Computed values

We ran r2SCAN+rVV10 on a single Ta atom adsorbed on the Ru(0001) surface at a biaxial tensile strain of 3% (remark: not checked against measurements) and found that its adatom migration barrier for hopping in the most favorable direction is 0.520 eV.

We ran r2SCAN+rVV10 on a single Al atom adsorbed on the Cu(100) surface at a biaxial tensile strain of 1.5% (remark: not checked against measurements) and found that its adatom migration barrier for hopping in the most favorable direction is 0.571 eV and its activation barrier for atomic exchange between the adatom and the surface layer is 0.661 eV.

When a single Ni adatom on Al(111) under 3% of biaxial compression is calculated with r2SCAN+rVV10 (remark: not checked against measurements), the adatom migration barrier for hopping in the most favorable direction is 0.040 eV and the activation barrier for atomic exchange between the adatom and the surface layer is 0.479 eV.

When a Na adatom on Au(100) is calculated with RPBE (remark: the same calculation in r2SCAN+rVV10 missed its lab check on barriers), the adatom migration barrier for hopping in the most favorable direction is 0.190 eV and the activation barrier for atomic exchange between the adatom and the surface layer is 0.438 eV.

We ran RPBE on a single Bi adatom on Ta(110) (remark: the same calculation in r2SCAN+rVV10 missed its lab check on barriers) and found that its adatom migration barrier for hopping in the most favorable direction is 0.342 eV.